the gas-phase ligand exchange Rh(C2H4)2(acac) + AlH3 → RhH(C2H4)2 + AlH2(acac), acac: acetylacetonate; transition-state theory with Eckart tunneling on ωB97M-V//ωB97X-D3(BJ) (remark: not checked against measurements; in ωB97M-V at 300 °C it's limited by collisions, so only an upper bound; overstated, as the saddle lies below the reactants); log10 of the rate constant in cm³ molecule⁻¹ s⁻¹ (100 °C, high-pressure limit) -9.4; log10 of the rate constant in cm³ molecule⁻¹ s⁻¹ (200 °C, high-pressure limit) -9.3; log10 of the rate constant in cm³ molecule⁻¹ s⁻¹ (300 °C, high-pressure limit) -9.3; log10 of the rate constant in cm³ molecule⁻¹ s⁻¹ (400 °C, high-pressure limit) -9.2
AlH2Cp adsorbed on Al/Rh-terminated RhAl(110); RPBE//rev-vdW-DF2 (remark: the same calculation in rev-vdW-DF2 missed its lab check; some starts fell apart, so it may be short-lived); formation energy (against AlH2Cp(g)) -1.79 eV; formation energy (against Al(s), CH4(g) and H2(g)) 5.37 eV
NiSi in Pnma, #62, dissolved Ag, Δμi ≤ 0 and vacancy E_f ≥ 0 as the only bounds on the rich limits, no limits from other compounds; RPBE on r2SCAN geometries (remark: the same calculation in r2SCAN missed its lab check; this route is in doubt); equilibrium activation energy of diffusion by Ni vacancies, from its most stable site (Ni-rich) 5.76 eV; equilibrium activation energy of diffusion by Si vacancies, from its most stable site (Ni-rich) 1.90 eV; equilibrium activation energy of diffusion by Ni vacancies, from its most stable site (Si-rich) 3.15 eV; equilibrium activation energy of diffusion by Si vacancies, from its most stable site (Si-rich) 2.99 eV
Hf0.5Zr0.5O2:Sr (Pca2₁, 6.25% cation-site substitution, 3.12% of O sites vacant for charge balance), (111) film, biaxial strain ε = +2%, one quasi-random cation arrangement in a Hf15Zr15Sr2O62 cell; LDA (remark: not checked against measurements); lattice constant a 5.245 Å; lattice constant b 5.046 Å; lattice constant c 5.095 Å